First-principles data

Formula & Symmetry & Method & Remark & Result \\
\hline
Mn2HgSeTe2 & Cm & MACE-MPA-0 (machine-learned potential) & not the ground state & formation energy from the elements -0.24 eV/atom \\
Al2In2P3As & P3m1 & PBEsol & - & calculated electronic band gap 1.31 eV \\
Ni₂TiCoN & P4/mmm & PBEsol & doubtful & longitudinal acoustic velocity (polycrystalline average) 6.152 km s⁻¹; polycrystalline transverse sound velocity 2.269 km s⁻¹; Debye temperature derived from elastic moduli 349.5 K \\
CsRbK2ZnAs2 & R3m & HSE06 & - & unit-cell parameter a 5.889 Å; cell length c 28.64 Å; crystallographic density Dx 2.963 g/cm³; mean distance to the closest neighbouring atom 3.027 Å \\